Calculated properties

Calculations on gaseous AsF2Cl (name: chlorodifluoroarsine) with binary-encounter-Bethe (BEB) theory on G0W0 levels//ωB97X-D3(BJ) (remark: not checked against measurements) yield a total electron-impact ionization cross section at 100 eV of 8.51 Å², a total electron-impact ionization cross section at 200 eV of 7.14 Å², a total electron-impact ionization cross section at 500 eV of 4.39 Å² and a total electron-impact ionization cross section at 1000 eV of 2.71 Å². Calculations on a nearest-neighbor Be<sub>C</sub>–V<sub>C</sub> pair in cubic diamond (C) (spin-1/2 center with charge -3, near-Cs symmetry) with DFT-HSE06 yield a net spin on all the Be atoms of -0.01 electrons and a net spin on all the C atoms of 1.00 electrons. With DFT-HSE06, we obtain for Rh on Ga's site in alpha-Ga2O3 (space group R-3c) (remark: a charge may not be stable; the carriers may be the host's own) a highest stable charge of 3 e. With PBEsol on r²SCAN+rVV10 geometries, we obtain for a free-standing (112) film of 8 cation layers cut from tetragonal (P42/nmc) ZrO2 (indexed on a 3.6 × 3.6 × 5.2 Å cell, with 2 H2O taken up on each face per 37 Å² cell) (remark: the same calculation in r2SCAN+rVV10 missed its lab check; the bare film is only metastable; it may have no barrier to the lower form; only metastable) an energy change from the bare film (per H2O taken up, negative if favorable) of -1.668 eV. With PBEsol + Landauer transport, we obtain for Cu at the Al site of the Σ11 (113) symmetric tilt grain boundary about [1-10] in L1₂ Al<sub>3</sub>Sc (solute coverage 0.9 atoms/nm²) (remark: the same calculation in r2SCAN missed its lab check on pure metals' clean boundaries; the solute hardly binds there; the solute's site lies off the boundary plane; may not be converged) a specific resistance added to the clean boundary's of 0.040 fΩ m², a specific resistance of 1.76 fΩ m², a mean electron reflection probability of 50.3 % and a Landauer conductance per area of 0.2859 ×10¹⁵ S/m². With LC-ωPBE-D3(BJ)/SMD//B3LYP-D4, we obtain for the aqueous cleavage of the Si-O bond of Si(OSiH3)(OH)F-OSiH3 (a cluster model of SiO2) by F⁻ with NH4⁺ (3 further explicit waters, etchant at 1 mol/L, its parts already together, associative path) (remark: this method missed its lab check) a Gibbs energy of the reactant complex relative to the separated reactants (25 °C) of 16.9 kJ/mol, a Gibbs energy of the first intermediate relative to the separated reactants (adduct, 25 °C) of 7.7 kJ/mol, a Gibbs energy of the second intermediate relative to the separated reactants (adduct, 25 °C) of 70.5 kJ/mol, a Gibbs energy of the third transition state relative to the separated reactants (Si-O breaks, 25 °C) of 74.2 kJ/mol and a Gibbs energy of the product complex relative to the separated reactants (25 °C) of 15.4 kJ/mol. Calculations on a single In adatom on bare TiC(100) with transition-state theory on rev-vdW-DF2 with r²SCAN+rVV10's prefactor (remark: the same calculation in r2SCAN+rVV10 missed its lab check on barriers) yield a rate per path of hopping in the easiest direction (25 °C) of 2.8e+09 s⁻¹, a rate per path of hopping in the easiest direction (100 °C) of 8.3e+09 s⁻¹ and a rate per path of hopping in the easiest direction (250 °C) of 2.9e+10 s⁻¹. Calculations on HCHO* dissociating to CH<sub>2</sub>* + O* on Al/Cu-terminated θ-CuAl<sub>2</sub>(101) with harmonic transition-state theory on r²SCAN+rVV10//rev-vdW-DF2 (remark: the same calculation in rev-vdW-DF2 missed its lab check on barriers) yield a log10 of the forward rate constant in s⁻¹ (200 °C) of 6.8, a log10 of the forward rate constant in s⁻¹ (300 °C) of 7.9, a log10 of the forward rate constant in s⁻¹ (400 °C) of 8.7, a log10 of the backward rate constant in s⁻¹ (300 °C, per site at unit coverages) of -5.6 and a log10 of the reaction probability per collision from the gas (300 °C) of 0.0. Calculations on the antimony recoil atom in cubic AlSb (space group F-43m) (single 17.2 eV recoil along [-0.2 -1 -0.57] in a 144-atom cell at 0 K, 4-fold Al coordination, launched 29° from the vector to a bonded neighbour, initial line of flight passing 1.3 Å from the Al atom 2.3 Å ahead) with r²SCAN molecular dynamics yield a kinetic energy of the struck atom (at 7.33 fs) of 16.45 eV, a kinetic energy of the struck atom (at 11.77 fs) of 15.18 eV, a kinetic energy of the struck atom (at 16.43 fs) of 13.33 eV, a kinetic energy of the struck atom (at 24.08 fs) of 10.38 eV, a kinetic energy of the struck atom (at 35.33 fs) of 8.05 eV and a kinetic energy of the struck atom (at 50.31 fs) of 6.01 eV. Calculations on a nearest-neighbor Ba<sub>Hf</sub>–Li<sub>i</sub> pair in monoclinic HfO<sub>2</sub> (charge 0, spin 1/2, about C1 symmetry, nucleus: Hf with 7 O at 1.96 to 2.30 Å, 2.3 Å from the atom with the most spin) with r²SCAN on HSE06 geometries (remark: this charge is never the stable one) yield a net spin on the atom (in its Voronoi cell) of -0.011 electrons. With rev-vdW-DF2, we obtain for the saddle-point configuration for an inward F hop at the (Co,Si)-terminated CoSi(100) surface (5.1 atoms of F per nm² adsorbed (4 per cell), weakest-bound atom between its most favourable site at most 2.15 Å below the surface and its most favourable site 2.15–4.3 Å below, the others remaining on the surface) (remark: the saddle leads to a state with a displaced host atom) a vibrational frequency of F in the fixed host (lower of two modes across the path) of 279 cm⁻¹ and a vibrational frequency of F in the fixed host (higher of two modes across the path) of 360 cm⁻¹. With LAK on r²SCAN geometries, we obtain for an O atom (bonded to 3 In and 1 Zn at 2.03 to 2.48 Å) in amorphous ternary oxide containing indium and zinc in a mole ratio of 2 to 1 (pristine, quenched model 8) (remark: such values missed their lab check; a learned potential made the glass) a quadrupole coupling C_Q of ¹⁷O of 2.29 MHz. Calculations on the reaction HfH(NH2)CpCl* → HfH(NH2)Cl* + (Cp)* on Hf/N-terminated HfN(100) with RPBE//rev-vdW-DF2 yield an activation barrier from the adsorbed reactant of 1.85 eV. With DFT-HSE06, we obtain for a nearest-neighbor Al<sub>Si</sub>–Mg<sub>Si</sub> pair in 4H-SiC (4H polytype, charge 0, spin 3/2, on the hexagonal site of Si and the quasi-cubic site of Si, about Cs symmetry, nucleus: Si with 4 C at 1.85 to 1.89 Å, 3.84 Å from the atom with the most spin, mean of 4 alike) a net spin on the atom (in its Voronoi cell) of 0.005 electrons, a net s spin on the atom (in its PAW sphere) of -0.003 electrons, a net p spin on the atom (in its PAW sphere) of -0.005 electrons and a net d spin on the atom (in its PAW sphere) of 0.010 electrons. With harmonic transition-state theory on rev-vdW-DF2, we obtain for the reaction Ru(chd)(CO)3* → Ru(CO)3* + chd* on Al-terminated RuAl(100) precovered with 14.9 Al per nm² (1.61 nm² cell, chd: 1,3-cyclohexadiene) (remark: this method missed its lab check on clean surfaces' barriers; the surface itself rearranges; the layer is metastable; DFT didn't follow the whole path; may be too fast, as any rise to the separated fragments isn't counted) a log10 of the forward rate constant in s⁻¹ (200 °C) of 8.1, a log10 of the forward rate constant in s⁻¹ (300 °C) of 8.7 and a log10 of the forward rate constant in s⁻¹ (400 °C) of 9.2. Calculations on substitutional F at the O site in a-InGaZnO with In:Ga:Zn = 1:3:6 (original O-site coordination: 1 Ga + 3 Zn at 1.83, 1.94, 1.94 and 2.40 Å, respectively) with DFT-HSE06 (remark: a learned potential made the glass; not checked against measurements; one site in one model) yield a Fermi level, counted upwards from the conduction band minimum, at which the ion takes two electrons and parts into a neutral O vacancy and a distant ion (charge +1) of 0.37 eV. Calculations on an In atom (bonded to 6 O at 2.09 to 2.48 Å) in amorphous ternary oxide containing indium and gallium in a mole ratio of 2 to 1 (pristine, quenched model 8) with LAK on r²SCAN geometries (remark: such values missed their lab check, which had only other elements; a learned potential made the glass) yield a quadrupole coupling C_Q of ¹¹⁵In of 255 MHz. With LDA + Kubo-Greenwood on PBEsol geometries, we obtain for anti-site disordering in orthorhombic Co<sub>2</sub>Si (space group Pnma) (LRO parameter S = 0.91 (S = 1 ordered, S = 0 random), ferromagnetic starting moments, static lattice, direction-averaged) (remark: not checked against measurements; may be somewhat high, as the method gives the perfect crystal a resistivity too; unreliable and perhaps mostly an artifact, as the method gives even the perfect crystal a sizable resistivity; the host has few or slow carriers, so it may be off severalfold; any ferromagnetism of this host is weak, and may not be real) a residual resistivity of one spin channel alone (spin parallel to the starting moments) of 210 μΩ cm and a residual resistivity of one spin channel alone (spin antiparallel to the starting moments) of 380 μΩ cm. With r²SCAN ΔSCF, we obtain for a nearest-neighbor Ga<sub>Mg</sub>–V<sub>O</sub> pair in MgO (charge -1, atom: O with 5 Mg at 1.96 to 2.09 Å and 1 Ga at 2.49 Å, 2.5 Å from the defect) (remark: such values missed their lab check) an initial-state part of the O 1s shift (relative to the perfect crystal) of -0.94 eV. Calculations on the reaction La-O + NH3 → La-NH2 + H-O of one molecule with one La-O bond in non-crystalline La<sub>2</sub>Hf<sub>2</sub>O<sub>7</sub> (single typical site, bond length 2.55 Å, first shell of target La: 8 O, of leaving O: 1 Hf and 3 La, angles to the bond at O: 101°, 111°, 115°) with PBE0-D3(BJ) on r²SCAN+rVV10 geometries (remark: barely checked against measurements; a learned potential made the glass; other bonds change too; probably about 0.2 eV too low, to judge by coupled cluster on molecules; the search is unsure in glasses with a metal; the attacked bond doesn't fully break; includes a lasting rearrangement of the glass; a higher saddle may lie on the way) yield a transition-state energy (relative to the free gas and the empty glass) of 1.51 eV. With RPBE on r²SCAN geometries, we obtain for vacancy-assisted Pt migration in cubic IrAl (space group Pm-3m) (substituting for Ir, as a complex with a vacant Ir site) (remark: the same calculation in r2SCAN missed its lab check; an upper bound) an activation energy of diffusion at a fixed vacancy concentration of 4.18 eV. With PBEsol + non-self-consistent spin-orbit coupling on rescaled r²SCAN geometries, we obtain for a freestanding 1.17 nm thick membrane with (001) surface orientation, made of tetragonal TaAs (space group I4<sub>1</sub>md) (thickness: 8 atomic layers, termination: asymmetric (Ta on top), top-side adsorbate: ordered N at 8.4 atoms/nm², temperature: 300 K, transport axis: in-plane <100> with the higher conductance) (remark: not checked against measurements) a ballistic conductance per width (Fermi level shifted by -0.2 eV) of 7.14 G₀/nm, a ballistic conductance per width (Fermi level shifted by -0.1 eV) of 6.74 G₀/nm, a ballistic conductance per width (Fermi level shifted by +0.1 eV) of 4.10 G₀/nm and a ballistic conductance per width (Fermi level shifted by +0.2 eV) of 3.63 G₀/nm. With DFT-PBEsol, we obtain for H diffusion in bulk fcc Au (remark: the same calculation in r2SCAN missed its lab check) an energy of the substitutional H above the most stable state of H there of 0.26 eV and an energy of the interstitial H above the most stable state of H there of 0.00 eV. Calculations on the third transition state in the aqueous cleavage of the Hf-O bond of Hf(OH)3-OTi(OH)3 (a cluster model of doped or mixed HfO2) by H3PO4 (3 further explicit waters, etchant at 1 mol/L, a path on which the metal first binds the new group; at this point: Hf-O breaks) with ωB97M-V/SMD//B3LYP-D4 yield a Hf-O Wiberg bond order (bond to the leaving group) of 0.08.